Simulation summary

At the r²SCAN+rVV10 level, wurtzite GaN alloyed with Be and Si at 16.7% and 16.7% of the cation sites, respectively (cell and ions relaxed to zero stress, single Ga32Be8Si8N48 SQS cell) (remark: not checked against measurements) shows a longitudinal sound speed along c at open circuit of 8.84 km/s.
According to LDA, AlN (wurtzite), Hf content 6.25% of cation sites, compensating cation vacancies 2.08% of cation sites (film orientation (0001), +1% biaxial strain, Al44Hf3N48 simulation cell, one quasi-random structure) (remark: not checked against measurements) has a longitudinal sound speed along c at open circuit of 9.15 km/s.
According to r²SCAN+rVV10, wz-Al0.75Sc0.25N with a cation-site In concentration of 8.33% (cell and ions relaxed to zero stress, single Al32Sc12In4N48 SQS cell) has a longitudinal sound speed along c at open circuit of 8.77 km/s.
According to PBEsol, wz-GaN with a cation-site Dy concentration of 33.3% (cell and ions relaxed to zero stress, single Ga32Dy16N48 SQS cell) (remark: not checked against measurements) has a longitudinal sound speed along c at open circuit of 5.66 km/s.
According to LDA, AlN (wurtzite), Si content 6.25% of cation sites, compensating cation vacancies 2.08% of cation sites (film orientation (0001), +1% biaxial strain, Al44Si3N48 simulation cell, one quasi-random structure) (remark: not checked against measurements) has a longitudinal sound speed along c at open circuit of 10.61 km/s.
At the PBEsol level, Al0.75Sc0.25N (wurtzite), Si content 6.25% of cation sites, compensating cation vacancies 2.08% of cation sites (film orientation (0001), +2% biaxial strain, Al32Sc12Si3N48 simulation cell, one quasi-random structure) (remark: not checked against measurements) shows a longitudinal sound speed along c at open circuit of 8.50 km/s.
According to r2SCAN, wz-AlN with a cation-site B concentration of 8.33% (film orientation (0001), -2% biaxial strain, Al44B4N48 simulation cell, one quasi-random structure) (remark: not checked against measurements) has a longitudinal sound speed along c at open circuit of 11.57 km/s.
At the HSE06 level, wurtzite GaN alloyed with Zn and Zr at 4.17% and 4.17% of the cation sites, respectively (cell and ions relaxed to zero stress, single Ga44Zn2Zr2N48 SQS cell) (remark: not checked against measurements) shows a longitudinal sound speed along c at open circuit of 7.87 km/s.
At the PBEsol level, wz-AlN with a cation-site Lu concentration of 33.3% (film orientation (0001), +3% biaxial strain, Al32Lu16N48 simulation cell, one quasi-random structure) (remark: not checked against measurements) shows a longitudinal sound speed along c at open circuit of 6.22 km/s.
At the r2SCAN level, wz-ZnO with a cation-site Sr concentration of 25% (cell and ions relaxed to zero stress, single Zn36Sr12O48 SQS cell) (remark: not checked against measurements) shows a longitudinal sound speed along c at open circuit of 5.52 km/s.
According to HSE06, Mg,O-codoped wurtzite GaN with 4.17% of the cation sites occupied by Mg and 4.17% of the anion sites by O (cell and ions relaxed to zero stress, single Ga46Mg2N46O2 SQS cell) (remark: not checked against measurements) has a longitudinal sound speed along c at open circuit of 8.08 km/s.
According to r2SCAN, wurtzite AlN co-doped with 25% Mg and 25% Hf on the cation sublattice, with the dopants restricted to every other basal plane (fully relaxed Al24Mg12Hf12N48 supercell) has a longitudinal sound speed along c at open circuit of 6.67 km/s.
According to r²SCAN+rVV10, wurtzite GaN with B on 16.7% of the cation sites ((0001) film at +2% biaxial strain, one quasi-random Ga40B8N48 cell) (remark: not checked against measurements) has a longitudinal sound speed along c at open circuit of 8.47 km/s.
At the LDA level, wz-Al0.75Sc0.25N with a cation-site La concentration of 16.7% (cell and ions relaxed to zero stress, single Al28Sc12La8N48 SQS cell) shows a longitudinal sound speed along c at open circuit of 7.42 km/s.
According to LDA, wurtzite AlN alloyed with Ca and Hf at 16.7% and 16.7% of the cation sites, respectively (film orientation (0001), -1% biaxial strain, Al32Ca8Hf8N48 simulation cell, one quasi-random structure) (remark: not checked against measurements) has a longitudinal sound speed along c at open circuit of 7.34 km/s.
According to r2SCAN, wurtzite GaN alloyed with Sr and Ge at 25% and 25% of the cation sites, respectively (cell and ions relaxed to zero stress, single Ga24Sr12Ge12N48 SQS cell) (remark: not checked against measurements; the gap is narrow, which makes responses unsure) has a longitudinal sound speed along c at open circuit of 6.46 km/s.